compound & space group & system & theory & remark & result & experimental value \\
\hline
CsBe4P3 & P4/mmm, #123 & - & WC & - & theoretical E_g^dir 0.798 eV & - \\
Ca2Sn & Pnma & - & PBEsol+D3(BJ) & doubtful: the gap is so narrow that the bands may be crossed or inverted & theoretical E_g^dir 0.037 eV & band gap = 0.9 eV (298 K, from conductivity slope or optical absorption edge, not stated which) \\
Zr2NbReS8 & Imm2, #44 & -0.75% axial strain in the [001] direction & GFN1-xTB (tight binding) & - & theoretical E_g^dir 0.298 eV & - \\
C10H3Br2Cl2IN2 & P1, #1 & - & HSE06+D3 & - & theoretical E_g^dir 4.236 eV & - \\
C7H5NS5 & P-1, #2 & -0.5% axial strain in the [100] direction & HSE06+D3(BJ) & - & theoretical E_g^dir 1.954 eV & - \\
C22H15Cl2O6P & P1, #1 & - & HSE06+D3(BJ) & - & theoretical E_g^dir 4.591 eV & - \\
MgGaSiN3 & Cc, #9 & (001) plane strained biaxially by +1% & optB88-vdW & - & theoretical E_g^dir 3.710 eV & - \\
C6H14N4O6 & P21/c, #14 & +4.5% equibiaxial strain in (100), other strain components zero & r2SCANh & - & theoretical E_g^dir 4.511 eV & - \\
GeMgSe2 & Cmc21, #36 & - & r²SCAN & doubtful: it relaxed to a cell whose proportions differ from the given one's by over 8% & theoretical E_g^dir 1.100 eV & - \\
PICl6 & P-421m, #113 & pressure: 2 GPa & TASK & - & theoretical E_g^dir 3.327 eV & - \\
C6H5FN2O2 & P21/c, #14 & - & HSE06+D3 & - & theoretical E_g^dir 3.743 eV & - \\
Cu2HgSiSSe3 & Cm & - & HSE & - & theoretical E_g^dir 1.096 eV; median photon energy of the optical transitions 4.902 eV & - \\
AgNaIn2S4 & I-42m, #121 & - & HSE & - & theoretical E_g^dir 2.050 eV & - \\
BaLa2Nb2O9 & I4/mmm & - & HSE & - & theoretical E_g^dir 3.185 eV & - \\
ordered Mg0.25Cd0.75Se & C2/m, #12 & - & HSE & - & theoretical E_g^dir 0.897 eV & - \\
SrPb2Te3 & P-3m1, #164 & - & GGA-PBEsol & - & theoretical E_g^dir 1.122 eV & - \\